First-principles data

| crystal | case | theory | remark | result |
|---|---|---|---|---|
| Al-terminated Al3Ti(110) with an adlayer of Ti atoms | surface cell area 1.4 nm² | RPBE//rev-vdW-DF2 | not checked against measurements; lies above a mixture of thinner and denser layers in rev-vdW-DF2; may include the slab's own magnetism; the program warned about an electronic state | E_f per adsorbate at 11.4 nm⁻² (average, referenced to bulk Ti) 0.25 eV |
| adlayer of atomic H on Si-terminated IrSi(011) (axes b < a < c) | surface cell area 1.57 nm² | RPBE//rev-vdW-DF2 | not checked against measurements; lies above a mixture of thinner and denser layers in rev-vdW-DF2 | ΔEf per adsorbate at 2.5 nm^-2 vs. H2(g), mean -0.33 eV |
| an adlayer of NH on Ru(0001) | 1.02 nm² cell | optB88-vdW//rev-vdW-DF2 | a forced packing, past saturation | integral formation energy per adsorbate at 16.7 nm⁻², NH3(g)/H2(g) references 0.60 eV |
| copper (111) surface with adsorbed CH | surface cell area 0.9 nm² | RPBE//rev-vdW-DF2 | the surface itself rearranges | integral formation energy per adsorbate at 6.7 nm⁻², CH4(g)/H2(g) references 2.83 eV; integral formation energy per adsorbate at 10.0 nm⁻², CH4(g)/H2(g) references 2.99 eV |
| Al-terminated Al3Ta(110) with an adlayer of F atoms | surface cell area 1.4 nm² | r2SCAN+rVV10//rev-vdW-DF2 | not checked against measurements | ΔEf per adsorbate at 0.7 nm^-2 vs. F2(g), mean -4.56 eV; ΔEf per adsorbate at 4.3 nm^-2 vs. F2(g), mean -4.61 eV; ΔEf per adsorbate at 6.5 nm^-2 vs. F2(g), mean -4.59 eV; ΔEf per adsorbate at 8.6 nm^-2 vs. F2(g), mean -4.58 eV |
| NH adlayer on Al-terminated NiAl(100) | surface cell area 1.0 nm² | r2SCAN+rVV10//rev-vdW-DF2 | not checked against measurements | integral formation energy per adsorbate at 1.0 nm⁻², NH3(g)/H2(g) references -0.86 eV |
| an adlayer of CHC on Hf/N-terminated HfN(100) | 1.03 nm² cell | r2SCAN+rVV10//rev-vdW-DF2 | not checked against measurements | integral formation energy per adsorbate at 2.9 nm⁻², CH4(g)/H2(g) references 3.27 eV; integral formation energy per adsorbate at 4.9 nm⁻², CH4(g)/H2(g) references 3.36 eV; integral formation energy per adsorbate at 5.8 nm⁻², CH4(g)/H2(g) references 3.36 eV; integral formation energy per adsorbate at 6.8 nm⁻², CH4(g)/H2(g) references 3.38 eV |
| Cp overlayer on the mixed Al/Co-terminated (110) face of CoAl | surface cell area 1.6 nm² | r2SCAN+rVV10//rev-vdW-DF2 | not checked against measurements; the slab's lower magnetic state isn't used | integral formation energy per adsorbate at 0.6 nm⁻², CH4(g)/H2(g) references 5.09 eV; integral formation energy per adsorbate at 1.3 nm⁻², CH4(g)/H2(g) references 5.10 eV; integral formation energy per adsorbate at 1.9 nm⁻², CH4(g)/H2(g) references 5.16 eV; integral formation energy per adsorbate at 2.5 nm⁻², CH4(g)/H2(g) references 5.19 eV; integral formation energy per adsorbate at 3.1 nm⁻², CH4(g)/H2(g) references 5.37 eV; integral formation energy per adsorbate at 4.4 nm⁻², CH4(g)/H2(g) references 5.61 eV |
| F adatom layer on CoSi(100) terminated by both Co and Si atoms | surface cell area 1.17 nm² | RPBE//rev-vdW-DF2 | not checked against measurements; the surface itself rearranges; at best metastable in rev-vdW-DF2; may include the slab's own magnetism | ΔEf per adsorbate at 7.7 nm^-2 vs. F2(g), mean -3.23 eV |
| atomic N adlayer on the Mo/Si-terminated (110) surface of tetragonal MoSi2 | surface cell area 1.25 nm² | rev-vdW-DF2 | not checked against measurements; the surface itself rearranges | ΔEf per adsorbate at 5.6 nm^-2 vs. N2(g), mean -0.75 eV; ΔEf per adsorbate at 8.0 nm^-2 vs. N2(g), mean -0.58 eV |
| N(CH3)2 adlayer on the N/Ti-terminated TiN(100) surface | surface cell area 1.07 nm² | RPBE//rev-vdW-DF2 | not checked against measurements; a forced packing, past saturation | average formation energy ΔE_form per adsorbed species at 6.5 adsorbates/nm², with gaseous CH4, NH3 and H2 as references 3.53 eV |
| adlayer of RuCp on Al-terminated RuAl(100) | surface cell area 1.61 nm² | r2SCAN+rVV10//rev-vdW-DF2 | not checked against measurements | mean energy of formation per adsorbate from Ru(s), CH4(g) and H2(g) at 0.6 per nm² 5.61 eV; mean energy of formation per adsorbate from Ru(s), CH4(g) and H2(g) at 1.2 per nm² 5.55 eV; mean energy of formation per adsorbate from Ru(s), CH4(g) and H2(g) at 1.9 per nm² 5.51 eV; mean energy of formation per adsorbate from Ru(s), CH4(g) and H2(g) at 2.5 per nm² 5.48 eV; mean energy of formation per adsorbate from Ru(s), CH4(g) and H2(g) at 3.1 per nm² 5.52 eV; mean energy of formation per adsorbate from Ru(s), CH4(g) and H2(g) at 3.7 per nm² 5.61 eV |